DFT-r2SCAN run on AuSr2O2Cl (R-3m) (remark: doubtful) finished: hole effective mass (harmonic mean over directions) = 6.245 m_e
HLE17 run on Cd2PbZnSe4 (I-42m) finished: hole effective mass (harmonic mean over directions) = 0.810 m_e
DFT (LDA) run on Cs2TeN2 (R-3m) finished: hole effective mass (harmonic mean over directions) = 1.114 m_e, arithmetic mean of the Voigt and Reuss shear moduli = 6.77 GPa, Young's modulus (Voigt–Reuss–Hill average) = 17.78 GPa, elastic constant C11 = 22.63 GPa, elastic constant C12 = 14.30 GPa
DFT-PBEsol run on B4As3P (P-43m) finished: hole effective mass (harmonic mean over directions) = 0.252 m_e, arithmetic mean of the Voigt and Reuss shear moduli = 135.3 GPa, Young's modulus (Voigt–Reuss–Hill average) = 311.1 GPa, highest zone-center phonon frequency of the computed cell = 747.0 cm^-1, mixing enthalpy with respect to F-43m BP and F-43m BAs = 11.20 meV per atom, Poisson's ratio (Hill) = 0.149
TASK run on Rb5AuO2Te (P4/mmm) (remark: doubtful) finished: hole effective mass (harmonic mean over directions) = 2.636 m_e
HLE16 run on CdInGaSiO6 (R3) (remark: doubtful) finished: hole effective mass (harmonic mean over directions) = 3.753 m_e
AM05 run on Mg2Hf2GeO8 (C2) (remark: doubtful) finished: hole effective mass (harmonic mean over directions) = 2.194 m_e
vdW-DF-cx run on CdYAsSe (R3m) finished: hole effective mass (harmonic mean over directions) = 1.416 m_e, arithmetic mean of the Voigt and Reuss shear moduli = 6.78 GPa, Young's modulus (Voigt–Reuss–Hill average) = 19.41 GPa, elastic constant C11 = 57.19 GPa, elastic constant C12 = 39.76 GPa
DFT-r2SCAN run on AuCs5O2Se (P4/mmm) (remark: doubtful) finished: hole effective mass (harmonic mean over directions) = 1.896 m_e
r2SCAN+rVV10 run on PtSnTiSe6 (P312) finished: hole effective mass (harmonic mean over directions) = 0.592 m_e
DFT-PBEsol run on InTlFr2Br6 (Fm-3m) finished: hole effective mass (harmonic mean over directions) = 0.544 m_e, arithmetic mean of the Voigt and Reuss shear moduli = 6.31 GPa, Young's modulus (Voigt–Reuss–Hill average) = 17.01 GPa, elastic constant C11 = 39.94 GPa, elastic constant C12 = 8.08 GPa
HSE12s run on Sc3GaSe4Te2 (C2) finished: hole effective mass (harmonic mean over directions) = 0.243 m_e
r2SCAN+D3(BJ) run on Hf3Se5Te (R3) finished: hole effective mass (harmonic mean over directions) = 0.258 m_e
DFT-PBEsol run on ZrHf2Se5S (Cm) finished: hole effective mass (harmonic mean over directions) = 0.367 m_e, arithmetic mean of the Voigt and Reuss shear moduli = 32.67 GPa, Young's modulus (Voigt–Reuss–Hill average) = 79.55 GPa, highest zone-center phonon frequency of the computed cell = 329.9 cm^-1, mixing enthalpy with respect to Cm Hf2ZrS6 and Cm Hf2ZrSe6 = 1.031 meV per atom, Poisson's ratio (Hill) = 0.218
DFT-r2SCAN run on Ag2PdS2 (Cmc21) (remark: doubtful) finished: hole effective mass (harmonic mean over directions) = 0.865 m_e
DFT-r2SCAN run on NiMg2O3 (Immm) (remark: doubtful) finished: hole effective mass (harmonic mean over directions) = 2.086 m_e
DFT-PBEsol run on Cd2GeS4 (I-4) (remark: doubtful) finished: hole effective mass (harmonic mean over directions) = 0.430 m_e
DFT-PBEsol run on Ba2OsBiO6 (R-3) (remark: not the ground state; doubtful: the gap is so narrow that the bands may be inverted) finished: hole effective mass (harmonic mean over directions) = 1.879 m_e
mBEEF run on Mg2GaBiO6 (R3) (remark: doubtful: the cell isn't fully relaxed) finished: hole effective mass (harmonic mean over directions) = 2.013 m_e
r2SCAN+D3(BJ) run on NbScMg2O6 (C2/m) finished: hole effective mass (harmonic mean over directions) = 1.174 m_e
DFT-r2SCAN run on Li4Te3S (P1) finished: hole effective mass (harmonic mean over directions) = 0.753 m_e, highest zone-center phonon frequency of the computed cell = 361.7 cm^-1, mixing enthalpy with respect to P-1 LiS and P-1 LiTe = 26.31 meV per atom
HLE17 run on CsRhSe2 (P-3m1) finished: hole effective mass (harmonic mean over directions) = 1.551 m_e
vdW-DF run on tribarium tungstate (C2/m) finished: hole effective mass (harmonic mean over directions) = 2.048 m_e
DFT-r2SCAN run on Mg2PbGeAs4 (I-4) finished: hole effective mass (harmonic mean over directions) = 0.240 m_e